{"compound": "reaction EtCpH* → (EtCp)* + H* on Ni/Si-terminated NiSi(111) precovered with 1.9 (EtCp) per nm²", "system": "1.54 nm² cell, EtCpH: 1-ethylcyclopentadiene", "method": "harmonic transition-state theory on r²SCAN+rVV10//rev-vdW-DF2", "remark": "the same calculation in rev-vdW-DF2 missed its lab check on clean surfaces' barriers", "lg(k_fwd/s⁻¹) at 200 °C": 8.0, "lg(k_fwd/s⁻¹) at 300 °C": 9.1, "lg(k_fwd/s⁻¹) at 400 °C": 9.8, "log10 of the reverse rate coefficient in s⁻¹ per surface site at 300 °C, for unit coverages of the reacting species": 2.0}